Computed values

When β-LuAlB₄ is calculated with r2SCAN+rVV10, the bulk modulus K is 190 GPa.
We ran r²SCAN on La₃Pt₂Zn₃ (space group Cmcm) and found that its bulk modulus K is 61 GPa.
When Rh₇TaSe₃₆Cl₂₄ (space group P1) is calculated with r2SCAN+rVV10, the bulk modulus K is 16 GPa.
When Sc₂Au₂Tl (space group P4/mbm) is calculated with r2SCAN+rVV10, the bulk modulus K is 104 GPa.
When Y₂Pd₄Zn₃ (space group Cmce) is calculated with r²SCAN, the bulk modulus K is 117 GPa.
When ZrGe3 (space group Cmcm) is calculated with r²SCAN, the bulk modulus K is 108 GPa.
We ran r²SCAN on Li₂SnTeO₆ (space group Pnn2) and found that its bulk modulus K is 111 GPa.
When LiTi2O4 (space group P-1) is calculated with r2SCAN+U, the bulk modulus K is 93 GPa.